{"formula": "potassium hexafluoroplatinate(V)", "sg": "R-3", "xc": "SevenNet-0 (machine-learned potential)", "volume per atom [Å³ per atom]": 15.4}